Calculated properties

* Cl3GeLi (space group R3c, No. 161): r2SCAN+rVV10 density 2.57 g/cm³, energy above competing phases 23 meV/atom, cohesive energy 3.33 eV/atom
* yttrium nickelate (space group Pnma, No. 62): r²SCAN density 6.18 g/cm³, energy above competing phases -52 meV/atom
* CsCl-type AlPd: r²SCAN density 7.80 g/cm³, energy above competing phases 35 meV/atom, cohesive energy 4.74 eV/atom, states at Fermi level 0.30 per eV per atom; vs experiment: density 7.812 g/cm³ (cubic, phase stable above 1128 K, X-ray)
* O6PbRb2Se2 (space group R-3m, No. 166): r2SCAN+rVV10 density 5.15 g/cm³, energy above competing phases -2 meV/atom, cohesive energy 3.89 eV/atom
* CF2N2Sr2 (space group P-3m1, No. 164): r²SCAN density 3.57 g/cm³, energy above competing phases 7 meV/atom, cohesive energy 5.59 eV/atom
* Hf3MoZn2 (space group Cmmm): r²SCAN density 11.72 g/cm³, energy above competing phases 3 meV/atom, cohesive energy 4.87 eV/atom, states at Fermi level 0.76 per eV per atom
* Fe7Si2 (space group P-3m1, No. 164): r²SCAN density 7.30 g/cm³, energy above competing phases -2 meV/atom, cohesive energy 4.87 eV/atom, states at Fermi level 0.50 per eV per atom
* Cu2NiO5Si (space group C2/m, No. 12): r2SCAN+U density 4.69 g/cm³, energy above competing phases 78 meV/atom
* CaMn2O6Sn (space group P42/n, No. 86): r2SCAN+U density 5.46 g/cm³, energy above competing phases 65 meV/atom, states at Fermi level 0.12 per eV per atom
* BaTe2Tl2 (space group R-3m, No. 166): r²SCAN density 6.71 g/cm³, energy above competing phases 10 meV/atom, cohesive energy 3.21 eV/atom
* AlSi7Ti4 (space group I-4m2, No. 119): r²SCAN density 4.00 g/cm³, energy above competing phases -10 meV/atom, cohesive energy 5.14 eV/atom, states at Fermi level 0.27 per eV per atom
* zinc-blende MgSe (space group F-43m): r2SCAN+rVV10 density 3.29 g/cm³, cohesive energy 3.71 eV/atom; vs experiment: MgSe (cubic): density 4.2 g/cm³; MgSe (phase not stated): cohesive energy 662 kJ/mol (heats of formation)
* Cu4S3Tl (space group P4/mmm, No. 123): r²SCAN density 6.58 g/cm³, energy above competing phases 6 meV/atom, cohesive energy 3.62 eV/atom, states at Fermi level 0.45 per eV per atom
* Al2LiRh (space group Fm-3m, No. 225): r²SCAN density 5.05 g/cm³, energy above competing phases -30 meV/atom, cohesive energy 4.29 eV/atom, states at Fermi level 0.35 per eV per atom
* In2Sb2Te5 (space group P-3m1, No. 164): vdW-DF-cx density 6.65 g/cm³, energy above competing phases 42 meV/atom, states at Fermi level 0.52 per eV per atom
* fluorite-type strontium chloride (space group Fm-3m, No. 225): r²SCAN density 3.08 g/cm³, energy above competing phases -270 meV/atom, cohesive energy 4.32 eV/atom; vs experiment: density 3.05 g/cm³ (cubic), cohesive energy 4.23 eV per atom (heats of formation)
* scheelite-type barium molybdate (space group I41/a, No. 88): r²SCAN density 4.90 g/cm³, energy above competing phases -114 meV/atom, cohesive energy 5.91 eV/atom; vs experiment: density 4.87 g/cm³ (scheelite, X-ray density, X-ray diffraction)
* GeNdTi (space group P4/nmm, No. 129): GGA-PBEsol density 6.77 g/cm³, energy above competing phases 7 meV/atom, states at Fermi level 1.21 per eV per atom
* Pd2HfIn (space group Fm-3m): r²SCAN density 12.02 g/cm³, energy above competing phases -25 meV/atom, cohesive energy 4.99 eV/atom, states at Fermi level 0.55 per eV per atom
* CsCuO (space group I4/mmm): r²SCAN density 4.80 g/cm³, energy above competing phases -52 meV/atom, cohesive energy 3.54 eV/atom
* As2Ba3P (space group P-62m, No. 189): r2SCAN+rVV10 density 4.72 g/cm³, energy above competing phases 9 meV/atom, cohesive energy 4.01 eV/atom
* AgCo6Y12 (space group Im-3, No. 204): r²SCAN density 5.56 g/cm³, energy above competing phases 32 meV/atom, cohesive energy 4.32 eV/atom, states at Fermi level 0.84 per eV per atom
* CuSn2Y (space group Cmcm, No. 63): r²SCAN density 7.11 g/cm³, energy above competing phases 116 meV/atom, cohesive energy 4.03 eV/atom, states at Fermi level 0.31 per eV per atom
* Cd2Sn2As3N (space group C2): r²SCAN density 5.95 g/cm³, energy above competing phases 108 meV/atom, cohesive energy 2.81 eV/atom, states at Fermi level 0.00 per eV per atom